According to HSE06 on r2SCAN geometries, an O atom (bonded to 1 In, 1 Ga and 2 Zn; 3.32 Å from the defect) at an O vacancy holding one H (charge +1; as H on metal; the missing O was bonded to 1 In and 3 Zn; nearest metals Zn at 1.9 Å, Zn at 2.0 Å, In at 2.0 Å, Zn at 2.8 Å and Zn at 3.3 Å) in InGaZnO₄ (amorphous) (remark: such values missed their lab check; a learned potential made the glass; includes a lasting rearrangement of the glass) has a quadrupole coupling C_Q of ¹⁷O of -2.55 MHz.